Compound; System; Method; Remark; Result
hydroxylated monoclinic HfO₂(1̄11) with 2.3×10¹⁴ cm⁻² terminal and 2.3×10¹⁴ cm⁻² bridging OH groups; "reaction O-H* + O-Ti(OiPr)3* → (O)2Ti(OiPr)2* + iPrOH (later ligand exchange; following O-H* + Ti(OiPr)4 → O-Ti(OiPr)3* + iPrOH; the grafted Ti is bonded to two O of the surface), 1.31 nm² surface cell"; r²SCAN+rVV10; -; "Bader charge of the reacting H atom at the transition state 0.64 e; Bader charge of the reacting Ti atom at the transition state 2.26 e"
hydroxylated wurtzite ZnO (101̄0) with terminal OH, bridging OH and H₂O densities of 3.0, 3.0 and 3.0 nm⁻² respectively; reaction O-H* + Zr(NMe2)4 → O-Zr(NMe2)3* + HNMe2 (first ligand exchange), 1.34 nm² surface cell; r²SCAN+rVV10; the saddle covers only a later part of the step; "Bader charge of the reacting H atom at the transition state 0.48 e; Bader charge of the reacting Zr atom at the transition state 2.41 e; Bader charge of the reacting N atom at the transition state -1.20 e"